[r2SCAN+U] GeNi3O5 [#12]: largest atomic magnetic moment = 1.69 μ_B, magnetization = 0.00 T, lowest energy among non-FM spin configurations, referenced to FM = -64.1 meV per magnetic atom
[hybrid DFT (HSE06)] 4H-gallium nitride: heat of formation = -0.56 eV/atom
[DFT (PBEsol)] ScTi2Ru3 [P4/mmm], (213) surface: work function = 3.81 eV
[r2SCAN+rVV10] Pr2Pt2O7 [Fd-3m]: shear modulus = 85 GPa, Young's modulus of elasticity = 223 GPa